| crystal | case | method | remark | result |
|---|---|---|---|---|
| TiI4* + AlI3* ⟶ AlI4* + TiI3* step at the Al-terminated γ-TiAl (110) slab | - | harmonic transition-state theory on optB88-vdW//rev-vdW-DF2 | the same calculation in rev-vdW-DF2 missed its lab check on barriers; close to its periodic image, so may depend on the cell's size; only an estimate, as no saddle converged; a reactant or product has no intact minimum | log10 of the backward rate constant in site⁻¹ s⁻¹ at 300 °C and unit coverages 7.3 |
| the reaction SiF3I* → SiF3* + I* on Si-terminated hexagonal MoSi2(10-11) | - | harmonic transition-state theory on optB88-vdW//rev-vdW-DF2 | the same calculation in rev-vdW-DF2 missed its lab check on barriers; the surface itself rearranges | log10 of the backward rate constant in site⁻¹ s⁻¹ at 300 °C and unit coverages -0.9 |
| O3* dissociation into O2* + O* on the Rh(111) surface at an acac coverage of 1.9 nm⁻² | 1.57 nm² cell, acac: acetylacetonate | harmonic transition-state theory on r2SCAN+rVV10//rev-vdW-DF2 | the same calculation in rev-vdW-DF2 missed its lab check on clean surfaces' barriers; the layer rearranges into a higher form than its reference, and a lower one may exist; no saddle, as the path falls straight to the products; the slab's lower magnetic state isn't used; may be too fast, as any rise to the separated fragments isn't counted; a reactant or product has no intact minimum | log10 of the backward rate constant in site⁻¹ s⁻¹ at 300 °C and unit coverages -9.0 |
| reaction Ta((CH3)3CN)(N(CH3)2)3* → Ta(N(CH3)2)3* + (CH3)3CN* on Si-terminated TaSi2(10-12) | - | harmonic transition-state theory on RPBE//rev-vdW-DF2 | - | log10 of the backward rate constant in site⁻¹ s⁻¹ at 300 °C and unit coverages -12.0; log10 of the reactive sticking coefficient at 300 °C -27.4 |
| reaction Mo(CH2CHCH2)Cp(CO)* → MoCp(CO)* + CH2CHCH2* on Mo(110) | - | harmonic transition-state theory on r2SCAN+rVV10//rev-vdW-DF2 | the same calculation in rev-vdW-DF2 missed its lab check on barriers; close to its periodic image, so may depend on the cell's size | log10 of the backward rate constant in site⁻¹ s⁻¹ at 300 °C and unit coverages 4.2 |
| elementary step SiI3* → SiI2* + I* on CoSi(100) (Co/Si termination, O precoverage 7.7 nm⁻²) | supercell area of 1.17 nm² | harmonic transition-state theory on rev-vdW-DF2 | this method missed its lab check on clean surfaces' barriers; the surface itself rearranges; the layer rearranges into a lower form than its reference; the layer rearranges into a higher form than its reference, and a lower one may exist; the layer has a lower arrangement that the search missed; the saddle has no imaginary mode on a rigid slab; may be too fast, as any rise to the separated fragments isn't counted | log10 of the backward rate constant in site⁻¹ s⁻¹ at 300 °C and unit coverages 5.2 |
| the reaction SiH3OC(CH3)(CHC(CH3)(O))* → SiH2OC(CH3)(CHC(CH3)(O))* + H* on Ni/Si-terminated NiSi(111) | - | harmonic transition-state theory on RPBE//rev-vdW-DF2 | the barrier may be too low, as DFT didn't follow the whole path | log10 of the backward rate constant in site⁻¹ s⁻¹ at 300 °C and unit coverages 3.7; log10 of the reactive sticking coefficient at 300 °C -5.9 |
| CO* → C* + O* on O-precovered Ru(10-15) (14.8 O/nm²) | supercell area of 1.35 nm² | harmonic transition-state theory on r2SCAN+rVV10//rev-vdW-DF2 | the same calculation in rev-vdW-DF2 missed its lab check on clean surfaces' barriers; the surface itself rearranges; the layer rearranges into a higher form than its reference, and a lower one may exist; the barrier may be too high, as the path starts above the reactants' lowest state; the search may have missed a lower arrangement of the layer | log10 of the backward rate constant in site⁻¹ s⁻¹ at 300 °C and unit coverages 5.0 |
| the reaction SiBrI2* → SiBrI* + I* on Si-terminated C49-TiSi2(021) (axes a < c < b) | - | harmonic transition-state theory on optB88-vdW//rev-vdW-DF2 | the same calculation in rev-vdW-DF2 missed its lab check on barriers; the surface itself rearranges; further bonds break past the saddle | log10 of the backward rate constant in site⁻¹ s⁻¹ at 300 °C and unit coverages 6.3 |
| elementary step Mo(NH)(OH)* + H* → Mo(NH)* + H2O* on β-Mo2N(001) with mixed Mo/N termination | - | harmonic transition-state theory on r2SCAN+rVV10//rev-vdW-DF2 | the same calculation in rev-vdW-DF2 missed its lab check on barriers; the program warned about an electronic state; probably too high; only an estimate, as no saddle converged | log10 of the backward rate constant in site⁻¹ s⁻¹ at 300 °C and unit coverages 7.7 |
| reaction Ti(N(CH3)2)* → Ti(CH3NCH2)* + H* on Al-terminated Al3Ti(110) | - | harmonic transition-state theory on RPBE//rev-vdW-DF2 | the barrier may be too low, as DFT didn't follow the whole path | log10 of the backward rate constant in site⁻¹ s⁻¹ at 300 °C and unit coverages 9.4 |
| RuH2(PF3)3* → RuH2(PF3)2* + PF3* on Al-terminated RuAl(100) | - | harmonic transition-state theory on rev-vdW-DF2 | this method missed its lab check on barriers; an adsorbate has partly split | log10 of the backward rate constant in site⁻¹ s⁻¹ at 300 °C and unit coverages -12.8 |
| elementary step WO2Cl2* + Si* → WO2Cl* + SiCl* on W(110) | - | harmonic transition-state theory on optB88-vdW//rev-vdW-DF2 | the same calculation in rev-vdW-DF2 missed its lab check on barriers | log10 of the backward rate constant in site⁻¹ s⁻¹ at 300 °C and unit coverages 7.5 |
| surface reaction Al(CH3CH(CH2)CH3)(acac)(ads) → Al(CH3CH(CH2)CH3)(ads) + acac(ads) on CoAl(110) with Al/Co termination | acac: acetylacetonate | harmonic transition-state theory on RPBE//rev-vdW-DF2 | the saddle has no imaginary mode on a rigid slab; DFT didn't follow the whole path | log10 of the backward rate constant in site⁻¹ s⁻¹ at 300 °C and unit coverages 8.7 |
| CH3O* → CH3* + O* on the Sc/Si-terminated ScSi(010) surface (lattice constants c < a < b) | - | harmonic transition-state theory on RPBE//rev-vdW-DF2 | the program warned about an electronic state | log10 of the backward rate constant in site⁻¹ s⁻¹ at 300 °C and unit coverages -7.5 |
| Cu(CH3C(O)CHC(CH2)O)* → Cu* + CH3C(O)CHC(CH2)O* over the Al-terminated θ-CuAl2 (001) surface | - | harmonic transition-state theory on optB88-vdW//rev-vdW-DF2 | the same calculation in rev-vdW-DF2 missed its lab check on barriers; the surface itself rearranges | log10 of the backward rate constant in site⁻¹ s⁻¹ at 300 °C and unit coverages 4.5 |
| Langmuir–Hinshelwood step HCl* + O* → OH* + Cl* on Si-terminated tetragonal WSi2(112) | - | harmonic transition-state theory on optB88-vdW//rev-vdW-DF2 | the same calculation in rev-vdW-DF2 missed its lab check on barriers; the surface itself rearranges | log10 of the backward rate constant in site⁻¹ s⁻¹ at 300 °C and unit coverages -1.3 |